Calculated properties

We ran DFT (r2SCAN) on Zn₃Au₃Cu₂ in P-62m and found that its energy width ΔE of the hyperbolic window is 0.00 eV and its interband ε2 averaged over 800–2500 nm is 38.

We ran DFT (r2SCAN) on NiTeSe2 in R-3m and found that its energy width ΔE of the hyperbolic window is 0.00 eV and its interband ε2 averaged over 800–2500 nm is 45.

When Zn₇Pd₄La₃ in C2/m is calculated with DFT (r2SCAN), the energy width ΔE of the hyperbolic window is 0.00 eV and the interband ε2 averaged over 800–2500 nm is 47.

When InZn₄ in Cmcm is calculated with DFT (r2SCAN), the energy width ΔE of the hyperbolic window is 0.00 eV and the interband ε2 averaged over 800–2500 nm is 63.